Calculated properties

Compound, System, Theory, Remark, Substitutional energy [eV]
tetragonal spinel CuRh2O4, "Se-for-O substitution, 1 in 16", LDA, doubtful: it includes the strain energy of another functional's geometry, 2.69